HISS predicts that SnGe3SeTe3 (Pm) ((001) biaxial strain, ε = -1%) has a calculated energy band gap of 0.56 eV.